Computed values

[GW (G₀W₀@LDA)] AsSeBr in P6_3mc: theoretical minimum direct band gap = 1.692 eV
[GW (G₀W₀@HSE06)] Ca3HfZrO7 in I4mm, on the lattice of Ca3HfTiO7: theoretical minimum direct band gap = 5.933 eV
[PBE0] InSc6YN8 in C2/m, biaxially strained by +3% in the (001) plane: theoretical minimum direct band gap = 2.151 eV
[HSE06+D3] Pt2TiS2Se4 in Cm: theoretical minimum direct band gap = 1.186 eV
[HSE12s] Zr2HfSe6 in P-31c, biaxially strained by +2% in the (0001) plane: theoretical minimum direct band gap = 1.758 eV
[HSE06] LaCsGe2O6 in P4/mmm: theoretical minimum direct band gap = 1.115 eV
[LAK] YAlGeO5 in Pbam, +2.25% shear strain between [100] and [001]: theoretical minimum direct band gap = 5.039 eV
[HSE06+D3] C2H9N4O4Bi in Cc: theoretical minimum direct band gap = 4.884 eV, hole effective mass (harmonic mean over directions) = 2.589 m0
[HSE06] Hg6Zn4Se2TeS7 in Pm, on the lattice of Cd6Zn4Se2TeS7: theoretical minimum direct band gap = 0.251 eV
[DD-RSH-CAM] C4H5NO4Se in P-1: theoretical minimum direct band gap = 6.114 eV
[SCAN+rVV10] tetragonal Ru2Si3: theoretical minimum direct band gap = 0.521 eV [observed: band gap = 0.44 eV (tetragonal (high-temperature), high-temperature phase, from resistivity, resistivity vs temperature)]
[HSE06+D3(BJ)] ordered ZrS0.2Se1.8 in P3m1: theoretical minimum direct band gap = 1.686 eV